Calculated properties

r²SCAN+D3(BJ) run on trigonal Se [P3221], neutral hydrogen interstitial defect (H_i), simulation box of 27 atoms (remark: doubtful) finished: net spin magnetisation per cell = 0.333 Bohr magnetons, largest atomic spin magnetic moment = 0.094 Bohr magnetons
r2SCAN run on α-LiSiNO, manganese-for-lithium substitution (Mn_Li), 1 in every 8 substituted finished: net spin magnetisation per cell = 4 Bohr magnetons, largest atomic spin magnetic moment = 3.942 Bohr magnetons
r2SCAN run on trigonal HfSiC2 [P3m1], arsenic-for-carbon substitution (As_C) (next to 1 Si), 1 in every 16 substituted finished: net spin magnetisation per cell = 0.998 Bohr magnetons, largest atomic spin magnetic moment = 0.147 Bohr magnetons
PBE run on rhombohedral Li4NI [R-3m], nickel-for-lithium substitution (Ni_Li) (4-fold site), 6.25% Ni-doped finished: net spin magnetisation per cell = 1 Bohr magnetons, largest atomic spin magnetic moment = 0.715 Bohr magnetons
PBEsol+D3(BJ) run on rhombohedral Ga3AlP3As [R3m], neutral gallium-site vacancy (V_Ga) (site 2 of 3), simulation box of 32 atoms (remark: doubtful) finished: net spin magnetisation per cell = 0.049 Bohr magnetons, largest atomic spin magnetic moment = 0.009 Bohr magnetons
SCAN run on calcite-type AlBO3 [R-3c], germanium-for-boron substitution (Ge_B), 1 in every 8 substituted finished: net spin magnetisation per cell = 1 Bohr magnetons, largest atomic spin magnetic moment = 0.405 Bohr magnetons
PBE run on GeS2, neutral germanium-site vacancy (V_Ge) in a sheet, simulation box of 36 atoms finished: net spin magnetisation per cell = 4 Bohr magnetons, largest atomic spin magnetic moment = 0.330 Bohr magnetons
PBE run on trigonal HfSe2 [P-3m1], nitrogen-for-selenium substitution (N_Se), 25% N doping, -0.5% biaxial strain in the (0001) plane (remark: doubtful) finished: net spin magnetisation per cell = 0.384 Bohr magnetons, largest atomic spin magnetic moment = 0.146 Bohr magnetons
HSE06 run on GeSSe, neutral Ge vacancy in a sheet, under -1% of biaxial strain in its plane, 36-atom cell (remark: doubtful) finished: net spin magnetisation per cell = 2 Bohr magnetons
PBE run on rocksalt PbTe [Fm-3m], neutral lead-site vacancy (V_Pb), simulation box of 32 atoms (remark: doubtful) finished: net spin magnetisation per cell = 0.336 Bohr magnetons, largest atomic spin magnetic moment = 0.052 Bohr magnetons
PBEsol run on tetragonal HfGeO4 [I41/a], neutral germanium-site vacancy (V_Ge), simulation box of 24 atoms finished: net spin magnetisation per cell = 4 Bohr magnetons, largest atomic spin magnetic moment = 0.714 Bohr magnetons
r2SCAN run on anhydrite (CaSO4) [Cmcm], yttrium-for-calcium substitution (Y_Ca), 16.7% Y-doped finished: net spin magnetisation per cell = 0.926 Bohr magnetons, largest atomic spin magnetic moment = 0.634 Bohr magnetons
LDA run on rhombohedral InGaSSe [R3m], chlorine-for-sulfur substitution (Cl_S) (next to 3 In), 1 in every 8 substituted (remark: doubtful: the moment doesn't fit the electron count, so bands are partly filled on this k-mesh) finished: net spin magnetisation per cell = 0.555 Bohr magnetons, largest atomic spin magnetic moment = 0.092 Bohr magnetons
LDA run on monoclinic Sc2O3 [C2/m], fluorine-for-oxygen substitution (F_O) (4-fold site), 1 in every 18 substituted (remark: doubtful) finished: net spin magnetisation per cell = 0.000 Bohr magnetons, largest atomic spin magnetic moment = 0.000 Bohr magnetons
LDA (VWN) run on MnBr2, Li substituting for Mn in a sheet, 25% Li finished: net spin magnetisation per cell = 14 Bohr magnetons, largest atomic spin magnetic moment = 4.186 Bohr magnetons
PBEsol run on antifluorite K2PtCl6 [Fm-3m], neutral platinum-site vacancy (V_Pt), simulation box of 36 atoms finished: net spin magnetisation per cell = 3.997 Bohr magnetons, largest atomic spin magnetic moment = 0.420 Bohr magnetons
PBE run on alpha-CaAlF5 [C2/c], neutral F vacancy (site 1 of 3), 28-atom cell finished: net spin magnetisation per cell = 1 Bohr magnetons, largest atomic spin magnetic moment = 0.057 Bohr magnetons
PBE+D3(BJ) run on BiSbS2I2 [Pmc21], Sn substituting for Bi, 1 in 4 (remark: doubtful: the moment doesn't fit the electron count, so bands are partly filled on this k-mesh) finished: net spin magnetisation per cell = 0.665 Bohr magnetons, largest atomic spin magnetic moment = 0.139 Bohr magnetons
r²SCAN+D3(BJ)-ATM run on Na3VO4 [I-42m], Ti substituting for V, 1 in 4 finished: net spin magnetisation per cell = 1 Bohr magnetons, largest atomic spin magnetic moment = 0.219 Bohr magnetons
r2SCAN run on monoclinic TiSe2O6 [P21/c], tantalum-for-titanium substitution (Ta_Ti), 1 in every 4 substituted finished: net spin magnetisation per cell = 1 Bohr magnetons, largest atomic spin magnetic moment = 0.295 Bohr magnetons
PBE+D3 run on rhombohedral Li4SSe [R-3m], bismuth-for-sulfur substitution (Bi_S), 1 in every 4 substituted (remark: doubtful) finished: net spin magnetisation per cell = 0.926 Bohr magnetons, largest atomic spin magnetic moment = 0.773 Bohr magnetons
PBE run on rhombohedral CdSnF6 [R-3], antimony-for-tin substitution (Sb_Sn), +3% biaxial strain in the (0001) plane, 1/4 doping finished: net spin magnetisation per cell = 0.926 Bohr magnetons, largest atomic spin magnetic moment = 0.140 Bohr magnetons
PBEsol run on trigonal In3Ga2AlN6 [P3m1], iron-for-gallium substitution (Fe_Ga) (site 2 of 2), 1 in every 6 substituted (remark: doubtful: the moment doesn't fit the electron count, so bands are partly filled on this k-mesh) finished: net spin magnetisation per cell = 4.875 Bohr magnetons, largest atomic spin magnetic moment = 3.339 Bohr magnetons
r2SCAN run on Sr2HfTiO6 [I4/m], neutral Sr vacancy, 40-atom cell (remark: doubtful) finished: net spin magnetisation per cell = 2 Bohr magnetons
PBE+D3(BJ) run on trigonal Mo4SSe7 [P3m1], niobium-for-molybdenum substitution (Nb_Mo) (site 4 of 4), 8.33% Nb-doped (remark: doubtful) finished: net spin magnetisation per cell = 0.168 Bohr magnetons, largest atomic spin magnetic moment = 0.038 Bohr magnetons
LDA run on antifluorite Li2Te, arsenic-for-tellurium substitution (As_Te), 25% As-doped (remark: doubtful) finished: net spin magnetisation per cell = 0.463 Bohr magnetons, largest atomic spin magnetic moment = 0.093 Bohr magnetons
B3LYP run on trigonal SnSSe [P-3m1], tantalum-for-tin substitution (Ta_Sn), 12.5% Ta-doped (remark: doubtful) finished: net spin magnetisation per cell = 0.000 Bohr magnetons, largest atomic spin magnetic moment = 0.000 Bohr magnetons
PBE run on orthorhombic Pb2ScTaO6 [Amm2], aluminum-for-lead substitution (Al_Pb), 1 in every 6 substituted finished: net spin magnetisation per cell = 1 Bohr magnetons, largest atomic spin magnetic moment = 0.200 Bohr magnetons
PBEsol run on Pb2GeS4 [P21/c], neutral Pb vacancy (5-fold site), 28-atom cell (remark: doubtful: the moment doesn't fit the electron count, so bands are partly filled on this k-mesh) finished: net spin magnetisation per cell = 1.024 Bohr magnetons, largest atomic spin magnetic moment = 0.128 Bohr magnetons
LDA run on Ge2SiN4 [R3m], neutral Si vacancy (6-fold site), 28-atom cell (remark: doubtful: the moment doesn't fit the electron count, so bands are partly filled on this k-mesh) finished: net spin magnetisation per cell = 2.947 Bohr magnetons, largest atomic spin magnetic moment = 0.425 Bohr magnetons
PBEsol run on Bi2Sb2S3Te3, Br substituting for S (next to 3 Sb) in a sheet, 1 in 6 (remark: doubtful) finished: net spin magnetisation per cell = 0.284 Bohr magnetons, largest atomic spin magnetic moment = 0.019 Bohr magnetons
PBE+U run on rhombohedral MnS [R-3m], neutral sulfur-site vacancy (V_S), simulation box of 28 atoms finished: net spin magnetisation per cell = 0.000 Bohr magnetons, largest atomic spin magnetic moment = 4.442 Bohr magnetons